First-principles data

We ran r²SCAN+rVV10 on the band of the antisymmetric deformation of CH3 bonded to N (mixed with the antisymmetric deformation of CH3 bonded to C; scissor of CH2 bonded to C and N; 5 modes per cell) at the reacting site before the step O-H* + (O)2Hf(NEtMe)2* → (O)3Hf(NEtMe)* + HNEtMe (earlier: Hf(NEtMe)4 binds at O-H and loses NEtMe as HNEtMe, then the grafted group loses NEtMe as HNEtMe to another O-H) on amorphous SiO2 with 4.1 OH per nm² (1.5 nm² cell) (remark: such values missed their lab check in r2SCAN+rVV10; one small patch, and a learned potential made the glass) and found that its intensity-weighted average harmonic wavenumber is 1485 cm⁻¹ and its harmonic frequency ω of the deuterated analog (D for H) is 1066 cm⁻¹. When the band of the bend of GeH bonded to Ge and two Si (the lower in wavenumber of 2 such; one mode per cell) at the reacting site after the step O-H* + MoO2Cl2 → O-MoO2Cl* + HCl on Si0.5Ge0.5(100) with OH bonded to each dimer's Si and H bonded to its Ge, alternating from side to side along the dimer row (1.2 nm² surface cell) is calculated with GGA-PBEsol (remark: one random arrangement of the alloy; the product may have lower forms), the harm. freq. is 519 cm⁻¹. When the band of the bend of CH bonded to two C and Ru (the 6th highest in wavenumber of 6 such; 3 modes per cell) at the reacting site after the step RuCp2 → Ru(C5H5)* + C5H5* on clean (111) surface of iridium (1.0 nm² surface cell) is calculated with r²SCAN+rVV10 (remark: such values missed their lab check in r2SCAN+rVV10; the product may have lower forms), the intensity-weighted average harmonic wavenumber is 801 cm⁻¹ and the harmonic frequency ω of the deuterated analog (D for H) is 605 cm⁻¹. When the band of the Ga-H stretch of GaH bonded to three N (2 modes per cell) at the reacting site before the step H* + H* → H2(g) (at two neighbouring top atoms (Ga-H and Ga-H); with H on three top atoms in four) on H-covered GaN(0001) (1.0 nm² surface cell) is calculated with r²SCAN+rVV10, the intensity-weighted average harmonic wavenumber is 1996 cm⁻¹, the band position with Morse anharmonic correction is 1926 cm⁻¹ and the harmonic frequency ω of the deuterated analog (D for H) is 1420 cm⁻¹. We ran r²SCAN+rVV10 on a loss peak (mostly the bend of OH bonded to two Zr) in the infrared difference spectrum (after less before, reacting groups only, field normal to the surface, 20 cm-1 line width) of the step O-H* + MoO2Cl2 → O-MoO2Cl* + HCl on hydroxylated m-ZrO2(001) (7.5 μ-OH per nm²) (1.1 nm² surface cell) (remark: such values missed their lab check in r2SCAN+rVV10; the product may have lower forms) and found that its harm. freq. is 1032 cm⁻¹. When the band of the skeletal bend at C bonded to two C and O (mixed with the rock of CH3 bonded to C; the 2nd highest in wavenumber of 4 such; 2 modes per cell) at the reacting site after the step Cu(acac)2 → Cu(acac)* + acac* on clean (0001) surface of ruthenium (1.0 nm² surface cell) is calculated with r²SCAN+rVV10 (remark: such values missed their lab check in r2SCAN+rVV10; the product may have lower forms), the intensity-weighted average harmonic wavenumber is 508 cm⁻¹ and the harmonic frequency ω of the deuterated analog (D for H) is 467 cm⁻¹. We ran HSE06 at r²SCAN's lattice on an interstitial H atom complexed with Hf incorporated on the La sublattice in A-lanthanum(III) oxide (charge +2, C1 symmetry, local vibrational mode: the highest of 3 found about its light atoms, mainly a stretch of O-H) (remark: rough, as the stretch pulls hard on its neighbours) and found that its harm. freq. is 3260 cm⁻¹. When Mg on Si's site next to Si on C's site in 4H-SiC (P63mc) (4H polytype, charge +3, Cs symmetry, local vibrational mode: the highest of 4, mainly a stretch of C-Si, in a phonon gap) is calculated with r²SCAN (remark: its lab check passed, but had no case like this), the harm. freq. is 697 cm⁻¹ and the harmonic frequency with the defect's ²⁸Si replaced by ³⁰Si is 695 cm⁻¹. When the band of the bend of OH bonded to Ga (the lower in wavenumber of 2 such; one mode per cell) at the reacting site after the step O-H* + AlMe3 → O-AlMe2* + CH4 on amorphous InGaZnO4 with a surface OH density of 6.9 nm⁻² (1.2 nm² surface cell) is calculated with GGA-PBEsol (remark: such values missed their lab check in r2SCAN+rVV10; one small patch, and a learned potential made the glass; the product may have lower forms), the harm. freq. is 848 cm⁻¹. We ran HSE06 at r²SCAN's lattice on Cu incorporated on the Ga sublattice complexed with B incorporated on the Ga sublattice in ZB gallium(III) arsenide (charge -1, Cs symmetry, local vibrational mode: the 3rd highest of 3) and found that its harmonic vibrational frequency (64-site supercell, single k-point) is 484 cm⁻¹. We ran r²SCAN+rVV10 on a gain peak (mostly the symmetric C-H stretch of CH3 bonded to Si) in the infrared difference spectrum (after less before, reacting groups only, field normal to the surface, 20 cm-1 line width) of the step SiH3CH3(g) → SiH3* + CH3* (at the two atoms of one dimer (bare Si and bare Si)) on otherwise H-covered Si(001)-2×1 (2.4 nm² cell) (remark: the product may have lower forms) and found that its harm. freq. is 3022 cm⁻¹. We ran r²SCAN+rVV10 on the band of the bend of NH bonded to three Al (the higher in wavenumber of 2 such; one mode per cell) at the reacting site after the step O-H* + HfCl4 → O-HfCl3* + HCl on saturated AlN(10-10) with one Al–OH bond per topmost Al and one N–H bond per topmost N (0.9 nm² surface cell) (remark: the product may have lower forms) and found that its harm. freq. is 1010 cm⁻¹ and its harmonic frequency ω of the deuterated analog (D for H) is 770 cm⁻¹. When the band of the rock of NH2 bonded to Hf and Si (mixed with the twist of NH2 bonded to Hf and Si; one mode per cell) at the reacting site after the step N-H* + HfCl4 → N-HfCl3* + HCl on β-Si3N4(0001) (NH2: 6.0 nm⁻², NH: 6.0 nm⁻²) (1.5 nm² surface cell) is calculated with r²SCAN+rVV10 (remark: such values missed their lab check in r2SCAN+rVV10; the product may have lower forms), the harm. freq. is 852 cm⁻¹. When Cl incorporated on the O sublattice complexed with C incorporated on the Al sublattice in α-aluminium oxide (R-3c) (charge +1, C1 symmetry, local vibrational mode: the 3rd highest of 3) is calculated with HSE06 at r²SCAN's lattice (remark: its lab check passed, but had no case like this; may lie within the host's longitudinal optical band), the harm. freq. is 948 cm⁻¹. We ran rev-vdW-DF2 on the band of the symmetric C-H stretch of CH3 bonded to Si (one mode per cell) at the reacting site after the step SiH3CH3(g) → SiH2CH3* + H* (at the two atoms of one dimer (bare Ge and bare Ge)) on clean Ge(001)-2×1 (2.6 nm² cell) (remark: the product may have lower forms) and found that its harm. freq. is 2929 cm⁻¹. When the band of the C-H stretch of CH3 bonded to three Mo (the lower in wavenumber of 2 such; one mode per cell) at the reacting site after the step Pt(MeCp)Me3 → Pt(MeCp)Me2* + Me* on clean (110) surface of molybdenum (1.1 nm² surface cell) is calculated with GGA-PBEsol (remark: such values missed their lab check in r2SCAN+rVV10; other bonds also changed, which the equation doesn't show; the product may have lower forms), the harm. freq. is 2551 cm⁻¹.